{"compound": "vacancy-ordered double perovskite Cs2WCl6", "space_group": "Fm-3m, cubic", "method": "hybrid DFT (HSE06)", "theoretical energy gap [eV]": 0.00}
{"compound": "2H-WS2", "space_group": "P63/mmc, hexagonal", "system": "-1.5% uniaxial strain along [11-20]", "method": "GW (G0W0@PBE)", "theoretical energy gap [eV]": 1.51, "lab value": "unstrained WS2 (2H, P63/mmc): band gap 1.35 eV (single crystal, 300 K, indirect, optical absorption)"}
{"compound": "WMoCSi", "space_group": "P3m1", "system": "+2% biaxial strain in the (0001) plane", "method": "DFT (PBEsol)", "theoretical energy gap [eV]": 0.00}
{"compound": "monoclinic NiAg11Sn3Sb", "space_group": "Pm, monoclinic", "method": "DFT (r2SCAN)", "theoretical energy gap [eV]": 0.00}